First-principles data

[r²SCAN+U] Li3Ni3IO8 (R-3m): energy above hull = 55 meV/atom, density = 4.94 g/cm³, formation energy with spin-orbit coupling = -1.337 eV/atom